Calculated properties

r2SCAN+rVV10 run on a-HfO2 (6.7 OH/nm²), reaction [C6H6N]* + Hf(MeCp)2Me2 → Me* + [C6H6N]Hf(MeCp)2Me (Hf(MeCp)2Me2 = dimethylbis(methylcyclopentadienyl)hafnium) at a full inhibitor layer of aniline (bound by aniline + OH* → C6H6N* + H2O; 4.2 per nm²), simulation cell cross-section 1.19 nm² (remark: not checked against measurements; one patch of a glass that a learned potential made) finished: E(adsorbed products) − E(separated reactants) = -0.72 eV, ΔE, separated reactants → separated products = 0.43 eV
r2SCAN+rVV10 run on α-cristobalite SiO2(101) with 4.9 single silanols per nm², butanethiol adsorbed, 1.63 nm² cell (remark: not checked against measurements) finished: molecular adsorption energy (negative if bound) = -0.71 eV
rev-vdW-DF2 on r2SCAN+rVV10 geometries run on Na adatom on a free-standing 1T-SnS2 monolayer with a nearest-neighbour S divacancy across the layer, one vacancy in the top and one in the bottom face (remark: the same calculation in r2SCAN+rVV10 missed its lab check; a site away from the opening is lower) finished: adsorption energy at the most stable site, relative to the isolated atom (positive = bound) = 2.13 eV, energy of the most strongly bound site measured from the adatom state on the pristine sheet = 0.16 eV
DFT-HSE06 run on single N-for-O substitution in an amorphous oxide with cation composition In:Ga:Zn = 1:3:2, on the oxygen site formerly bound to gallium at 1.79 Å, zinc at 1.94 and 2.10 Å and indium at 2.41 Å (remark: a learned potential made the glass; not checked against measurements, and a related check on crystals missed; a single hole may be bound too weakly; one site in one model; includes a lasting rearrangement of the glass) finished: effective correlation energy U = -0.23 eV
LAK on r2SCAN geometries run on a-InGaZnO4 (low density, 5.24 g/cc), Ga atom (bonded to 4 O; 3.41 Å from the defect) at interstitial H (charge +1; as a hydroxyl; nearest metals Ga at 2.4 Å, Zn at 2.5 Å, Ga at 2.7 Å, Ga at 3.4 Å and Zn at 3.5 Å) (remark: such values missed their lab check; a learned potential made the glass) finished: ⁷¹Ga quadrupolar coupling constant C_Q = 15.2 MHz
r2SCAN+rVV10 run on m-phase HfO2 (P21/c) with a silicon content of 6.25% of all cations, +3% biaxial strain relative to the polar phase's (111) plane, lowest-energy orientation for this phase, one Hf30Si2O64 SQS cell finished: volumetric mass density = 9.989 g/cm^3, effective polar phonon wavenumber = 335 1/cm
ωB97M-V//ωB97X-D3(BJ) run on Ru(CO)3 + Cl channel of gas-phase RuCl(CO)3 dissociation (remark: not checked against measurements) finished: bond dissociation energy D_0 = 3.67 eV
rev-vdW-DF2//r2SCAN+rVV10 run on bare Ru(0001), RuO4 adsorbed on a full inhibitor layer of thiophene (bound by thiophene → C4H4S*; 2.5 per nm²), less one molecule per cell,, 1.57 nm² cell (remark: not checked against measurements) finished: molecular adsorption energy (negative if bound) = -3.32 eV